First-principles data

Formula	Symmetry	System	Method	Result	expt.
ZrTiSn	P31m	neutral Ti vacancy, 27-atom cell	DFT-PBEsol	density of electronic states g(E) within roughly 0.4 eV on either side of the Fermi level 0.935 states/eV per atom	-
CoLa2Ge2	C2/m, monoclinic	yttrium substituting for lanthanum (11-fold site), substitution level 1/12	hybrid DFT (HSE06)	density of electronic states g(E) within roughly 0.4 eV on either side of the Fermi level 0.460 states/eV per atom	-
Ni6InGaN	F-43m	-	WC	density of electronic states g(E) within roughly 0.4 eV on either side of the Fermi level 0.645 states/eV per atom	-
SnAl3Ga2Ba5	P-6m2, hexagonal	cadmium substituting for gallium, dopant: Cd, 25%	MS-B86bl	density of electronic states g(E) within roughly 0.4 eV on either side of the Fermi level 0.402 states/eV per atom	-
B7N5P2	R3m, rhombohedral	silicon substituting for boron (site 5 of 7), dopant: Si, 14.3%	DFT (r2SCAN)	density of electronic states g(E) within roughly 0.4 eV on either side of the Fermi level 0.091 states/eV per atom	-
PdCo	P3m1, trigonal	-	DFT (LDA)	density of electronic states g(E) within roughly 0.4 eV on either side of the Fermi level 1.109 states/eV per atom; spin polarisation in the vicinity of the Fermi level -50.76 %; largest on-site spin moment 1.890 μ_B	PdCo (phase not stated): ordered moment 2 μB (for Co, neutron diffraction)
InTa4C2As	P-6m2, hexagonal	-	hybrid DFT (HSE06)	density of electronic states g(E) within roughly 0.4 eV on either side of the Fermi level 0.317 states/eV per atom	-
Rh6B2Sn3Bi2	P-62m	Pd substituting for Rh, 1 in 12	HSE03	density of electronic states g(E) within roughly 0.4 eV on either side of the Fermi level 0.385 states/eV per atom	-
IrLa4Se2S	P2/m, monoclinic	-	r²SCAN+SOC	density of electronic states g(E) within roughly 0.4 eV on either side of the Fermi level 0.637 states/eV per atom	-
TaTi2SnS8	C2/m	-	r²SCAN+D3(BJ)	density of electronic states g(E) within roughly 0.4 eV on either side of the Fermi level 0.360 states/eV per atom	-
SrCa2Pd2	P4/mbm	Au substituting for Pd, 1 in 12	DFT (r2SCAN)	density of electronic states g(E) within roughly 0.4 eV on either side of the Fermi level 0.423 states/eV per atom	-
L13 CuPt3	-	neutral antisite platinum on the copper sublattice, 32 atoms per supercell	hybrid DFT (HSE06)	density of electronic states g(E) within roughly 0.4 eV on either side of the Fermi level 0.691 states/eV per atom	-
Ni3MnS4	P-43m, cubic	chromium substituting for manganese, substitution level 1/4	DFT (r2SCAN)	density of electronic states g(E) within roughly 0.4 eV on either side of the Fermi level 0.658 states/eV per atom	-
CuNb3	P4/nmm, tetragonal	neutral oxygen interstitial, 32 atoms per supercell	r²SCAN+rVV10	density of electronic states g(E) within roughly 0.4 eV on either side of the Fermi level 0.721 states/eV per atom	-
Ti2MoCo6Ni3	R3m	neutral Mo-on-Co antisite (next to 6 Co, 1 Mo, 2 Ni and 3 Ti), 36-atom cell	DFT-PBEsol	density of electronic states g(E) within roughly 0.4 eV on either side of the Fermi level 1.010 states/eV per atom	-
hexagonal tungsten carbide	P-6m2, hexagonal	-	optB88-vdW	density of electronic states g(E) within roughly 0.4 eV on either side of the Fermi level 0.161 states/eV per atom	-